With PET-OMAD-S (machine-learned potential), we obtain for Pd3InSnBi in R3 an E<sub>f</sub> of -0.3 eV per atom.
With r2SCAN, we obtain for Ir<sub>6</sub>NbTa in P-6m2, #187 (biaxial ε<sub>∥</sub> = +4.5%, (0001) plane) an atomic volume of 16 Å^3/atom.